Compound	Space group	System	Theory	Remark	Ionization potential [eV]
K2CdSbH (100) surface	P21/m, no. 11	thickness t = 7.1 Å	LDA	-	1.85
HoCuS2	Pnma	(100) surface, 6.7 Å film	HSE06	not the ground state	6.03